NaInSi2O6 (C2/c) by HSE -> formation energy -2.49 eV per atom
L21 GaTiFe2, (311)-oriented surface by r²SCAN -> work function 3.82 eV
2H-NbLiSe2 by strained cells' levels (r²SCAN, without spin-orbit coupling) -> holes' deformation potential 2.5 eV
ZnCu2O4 (No. 141) by r²SCAN -> logarithmic mean energy of the phonons that couple with 0.05 electrons per atom in r2SCAN 32.0 meV